Ga3AlP4 (P-43m, #215), substitutional rhodium impurity at the aluminum site, ordered phase of the alloy by r2SCAN -> Bader charge on Rh for defect charge state q = +2 0.02 e, Bader charge on Rh for defect charge state q = +1 0.03 e